1. K2HgO2 (I4/mmm): PBEsol softest optical mode frequency at q = 0 (negative if unstable) 80.69 cm-1, mean clamped-ion dielectric constant 3.163, n∞ (orientational average) 1.779, optical birefringence (extraordinary minus ordinary) 0.224
2. InGa₃AlP₅ (No. 8), cell parameters taken from InGa₃AlAs₅: LDA electron effective mass m* 0.03 m_0